Formula  System  Method  Remark  E_form, charge state -1 [eV]
a-InGaZnO₄ with interstitial Cl  at a site where it rests at charge -1 as a chloride ion, with Cl bonded to In at 2.58 Å, Fermi level at the conduction band minimum, against ½Cl2  DD-PBE0  a learned potential made the glass; not checked against measurements; one site in one model  -1.72